Simulation summary

HSE06 predicts that PdIn in Pm-3m has a DOS near EF (about ±0.2 eV) of 0.264 states/eV per atom, a mean Fermi speed of 13.00 10⁵ m/s and an energy per atom referenced to the P213 structure of 8.59 meV/atom.